Task: estimate the DFT (PBEsol) result for Sr2FeIr4Ge3 (P-4m2) (+1.5% uniaxial strain along [110]).
Answer: density of states within about 0.2 eV of the Fermi level 0.572 states/eV per atom, spin polarisation near the Fermi level -33.32 %, largest spin moment on one atom 2.725 μB, energy relative to the unstrained cell 1.805 meV/atom and uniaxial stress, positive in tension 2.184 GPa

Q: What does MS-B86bl give for Ag₈TaZr (C2/m)?
A: The density of states within about 0.2 eV of the Fermi level is 0.429 states/eV per atom.

Q: What does HSE12s give for HfCoMnSi₂ (I4̄m2)?
A: The density of states within about 0.2 eV of the Fermi level is 0.348 states/eV per atom.

Task: estimate the MS2 result for SnCd₃S₂Se₂ (Pmm2).
Answer: density of states within about 0.2 eV of the Fermi level 0.118 states/eV per atom

Q: What does r2SCAN meta-GGA give for Zn₂AgSc (Fm3̄m)?
A: The density of states within about 0.2 eV of the Fermi level is 0.354 states/eV per atom and the mean Fermi velocity is 6.226 10⁵ m/s.

Task: estimate the TPSS result for ZrTiPd2Cu2Al2 (P-4m2).
Answer: density of states within about 0.2 eV of the Fermi level 0.462 states/eV per atom

Q: What does EV93 give for MnNiSi4 (P4/mmm)?
A: The density of states within about 0.2 eV of the Fermi level is 0.522 states/eV per atom.

Task: estimate the PBEsol+SOC result for CoTi₂Sb (P2₁/m).
Answer: density of states within about 0.2 eV of the Fermi level 0.824 states/eV per atom

Task: estimate the r2SCAN meta-GGA result for Ni₂YbAs₂ (I4/mmm) (under biaxial strain of +1% in the (100) plane) (remark: doubtful: the average over energy may be far from the value at the Fermi level itself, and can even change the other way).
Answer: density of states within about 0.2 eV of the Fermi level 0.865 states/eV per atom

Q: What does r2SCAN meta-GGA give for RuScRb₂O₆ (Fm3̄m)?
A: The density of states within about 0.2 eV of the Fermi level is 0.439 states/eV per atom, the shear modulus (Hill average) is 84.47 GPa, the Young's modulus (Hill average) is 210.9 GPa, the elastic constant C11 is 258.6 GPa, the elastic constant C12 is 80.35 GPa and the elastic constant C44 is 81.50 GPa.

Q: What does MS0 give for Ni₅Fe₄ (I4/mmm)?
A: The density of states within about 0.2 eV of the Fermi level is 0.653 states/eV per atom, the spin polarisation near the Fermi level is -56.30 % and the largest spin moment on one atom is 2.898 μB.

Task: estimate the optB88-vdW result for TaCrMo₂N₄ (P3̄m1).
Answer: density of states within about 0.2 eV of the Fermi level 0.485 states/eV per atom

Q: What does WC give for Mn3Pt (Pm-3n) (remark: not the ground state)?
A: The density of states within about 0.2 eV of the Fermi level is 1.417 states/eV per atom, the spin polarisation near the Fermi level is 6.55 % and the largest spin moment on one atom is 0.507 μB.
In the lab, Mn3Pt (cubic, Pm-3m) shows an ordered moment of 3 μB (for Mn, 77 K).

Task: estimate the MS-PBEl result for YRuIr (Imma) (-3.6% biaxial strain in the (001) plane) (remark: doubtful: the average over energy may be far from the value at the Fermi level itself, and can even change the other way).
Answer: density of states within about 0.2 eV of the Fermi level 0.904 states/eV per atom

Q: What does HSEsol give for Mo₄Ru₃ (I4/mmm)?
A: The density of states within about 0.2 eV of the Fermi level is 0.795 states/eV per atom.

Q: What does DFT-LDA give for InNi₂Pt (I4̄m2)?
A: The density of states within about 0.2 eV of the Fermi level is 1.292 states/eV per atom and the mean Fermi velocity is 2.287 10⁵ m/s.